When Sn substituting for Ti in TiGaF6 (space group R-3) (1 in 4) is calculated with BLYP (remark: doubtful: it includes the strain energy of another functional's geometry), the ΔE_sub is 3.4 eV.

We ran mBJ on BaCaAl4O8 (space group Pm) (remark: doubtful) and found that its electron band mass is 1.81 m₀.

We ran SOGGA on a Pt atom occupying a Pd lattice site (next to 4 In, 6 Pd and 4 Zn) in In₂Pd₃Zn (space group P4/mmm, #123) (1 in 12) (remark: doubtful: it includes the strain energy of another functional's geometry) and found that its ΔE_sub is 0.1 eV.

We ran r2SCAN on a (001) film of Cr3Co (about 8 Å thick ({110} on the underlying cubic axes), with Cu for the outermost Co) (remark: doubtful) and found that its work function Φ is 4.8 eV.

When AsIn₄Na₄P₃ (space group P1, #1) is calculated with PBEsol, the hole effective mass (harmonic mean over directions) is 0.469 m₀, the G_VRH is 15.02 GPa, the VRH Young's modulus is 39.16 GPa, the ω_max(Γ) of the simulation cell is 282.4 cm⁻¹, the ΔH_mix relative to NaInP (C2/m) and NaInAs (C2/m) is 1.087 meV per atom and the Poisson's ratio (Voigt–Reuss–Hill average) is 0.304.

We ran PBEsol on a Ge atom occupying a Sn lattice site (next to 2 Bi, 6 Sc and 4 Sn) in BiSc₂Sn₃ (space group I4₁/amd, #141) (1 in 12) (remark: doubtful: it relaxed to a cell whose proportions differ from the given one's by over 8%) and found that its near-Fermi-level density of states (DOS, window half-width ≈ 0.4 eV) is 0.479 states/eV per atom.

When the (110) facet of Ni₃Ta₂ (space group P4/nmm, #129) (8.9 Å film) is calculated with optPBE-vdW, the work function Φ is 4.8 eV.

When a Si atom occupying a N lattice site (site 3 of 7) in Ga₂In₂N₇Sc₃ (space group R3m, #160) (14.3% Si) is calculated with HSE06, the theoretical ε(lowest unoccupied) − ε(highest occupied) is 0.000 eV.

When Cl₃CsPd (space group Ibam, #72) is calculated with PET-OMAD-S (machine-learned potential), the cell volume per atom is 31 A^3/atom.

When a Ga atom occupying an Al lattice site (site 3 of 3) in Al₃As₃InP (space group Pmm2, #25) (1 in 12) is calculated with AM05 (remark: doubtful: it includes the strain energy of another functional's geometry), the ΔE_sub is 0.2 eV.

When a neutral Cu vacancy in SrCu4As2 (space group P42/mnm) (28-atom cell, from the pure elements) is calculated with HSE06 (remark: doubtful: it includes the strain energy of another functional's geometry), the E_f is 0.7 eV.

When a neutral O interstitial in AlGa₂Te₃ (space group C2/m, #12) (36-atom cell, from the pure elements) is calculated with SevenNet-0+D3(BJ) (machine-learned potential), the E_f is -3.3 eV.

We ran OFR2 on Ag₃La₄Sn (space group I4/mmm, #139) and found that its near-Fermi-level density of states (DOS, window half-width ≈ 0.4 eV) is 1.038 states/eV per atom.

We ran r²SCAN+SOC on the (001) facet of C₃MoTi₃ (space group Cmcm, #63) (6.4 Å film) (remark: doubtful: it includes the strain energy of another functional's geometry) and found that its surface formation energy is 1.9 J m-2.

When AsBa₂GaPd₆ (space group R-3m, #166) is calculated with r2SCAN, the cell volume per atom is 22 A^3/atom.

We ran r2SCAN on the (010) facet of ordered Si₁.₅Ge₀.₅C (space group Cm, #8) (4.7 Å film) and found that its surface formation energy is 1.5 J m-2.

We ran PBEsol on the (11-20) surface of LaNi2In (space group R-3m) (4.4 Å film) and found that its surface formation energy is 1.3 J m-2.

We ran PBEsol on Hf₂O₈TiW (space group Immm, #71) and found that its magnetization M is 0.2 Bohr magnetons per atom.

When Zn substituting for Mg in SrCa3Mg (space group Pm-3m) (1 in 6) is calculated with PBEsol, the ΔE_sub is 0.0 eV.

We ran PBEsol on the (11-20) facet of Al₃As₄Ga₂P (space group R3m, #160) (8.0 Å film) and found that its IP is 5.3 eV.

We ran HISS+SOC on CdTe₇Zn₆ (space group R3m, #160) and found that its theoretical largest eigenvalue gap in the neighborhood of the Fermi level is 1.880 eV and its theoretical ε(lowest unoccupied) − ε(highest occupied) is 1.880 eV.

We ran TPSS on GeBi2Se4 (space group R3m) and found that its theoretical smallest valence-to-conduction band gap at the same k-point is 0.401 eV.

We ran r2SCAN on the (11-20) surface of ScHf3C2S2 (space group P3m1) (8.4 Å film) and found that its surface formation energy is 2.4 J m-2.

When In₂LuNi (space group Cmcm, #63) is calculated with SOGGA, the near-Fermi-level density of states (DOS, window half-width ≈ 0.4 eV) is 0.423 states/eV per atom.

When the (010) facet of Al₂In₂PSb₃ (space group Cm, #8) (6.6 Å film) is calculated with HSEsol, the theoretical band gap E_g is 0.8 eV.

When the (110) facet of AlCu₂Ta (space group P4/mmm, #123) (6.1 Å film) is calculated with TM (remark: doubtful), the near-Fermi-level density of states (DOS, window half-width ≈ 0.2 eV) is 0.646 states/eV per atom.

When an In atom occupying an Au lattice site in Au₂Cu₃Pt₂ (space group P-1, #2) (1 in 8) is calculated with HSE12s, the near-Fermi-level density of states (DOS, window half-width ≈ 0.4 eV) is 0.261 states/eV per atom.

We ran r²SCAN+rVV10 on the (001) facet of CoCu₃Sn₆ (space group P2₁/c, #14) (4.6 Å film) (remark: doubtful: it includes the strain energy of another functional's geometry) and found that its surface formation energy is 0.9 J m-2.

We ran PBEsol on CdK₂N₁₂ (space group C2/m, #12) and found that its cell parameter a is 15.15 Å, its b-axis length is 3.757 Å and its c is 8.950 Å.

When a Ru atom occupying an Os lattice site in potassium hexabromoosmate (K₂OsBr₆) (space group I4/m, #87) (1 in 4) is calculated with r2SCAN, the near-Fermi-level density of states (DOS, window half-width ≈ 0.4 eV) is 0.349 states/eV per atom, the degree of spin polarisation around E_F is -98.81 %, the net μ_spin per cell is 8 μ_B and the largest on-site spin moment is 1.474 μ_B.

When Ca₂NSrZn (space group Pmmm, #47) is calculated with r2SCAN, the cell parameter a is 4.860 Å, the b-axis length is 4.868 Å and the c is 5.269 Å.

When a Se atom occupying a Si lattice site (site 1 of 7) in 21R-silicon carbide (14.3% Se) is calculated with PBEsol+D3 (remark: doubtful: the moment doesn't fit the electron count, so bands are partly filled on this k-mesh), the net μ_spin per cell is 0.866 μ_B and the largest on-site spin moment is 0.528 μ_B.